DFT results

According to TASK, O-site N near the a-Al2O3/a-InGaZnO4 interface (depth in a-InGaZnO4 = 0.2 Å, relative to interface 1) (remark: one site in one model; a metastable level in HSE06; the glass itself may hold the carrier; includes a wider rearrangement of the stack; the same calculation in HSE06 missed its lab check) has a thermodynamic transition level ε(+4/+3) relative to the valence band maximum of amorphous InGaZnO4 of 0.95 eV.

At the r2SCAN meta-GGA level, an O vacancy with an extra NH near the interface between amorphous InGaZnO4 and its amorphous SiO2 overlayer (structural model 2) (depth in a-InGaZnO4 = 1.3 Å, relative to interface 2) (remark: one site in one model; a metastable level in HSE06; the glass itself may hold the carrier; the same calculation in HSE06 missed its lab check) shows a thermodynamic transition level ε(+1/0) relative to the valence band maximum of amorphous InGaZnO4 of 0.40 eV.